Simulation summary

Ga3Al2P2As3 (space group R3m) was studied in GGA-PBE, where its V/N equals 22.5 Å³ per atom.
An atomically thin sheet of ordered GaSe0.5S0.5 (space group P3m1) (3-layer slab) was studied in optB88-vdW (remark: doubtful), where its ionization potential (IP) equals 5.39 eV.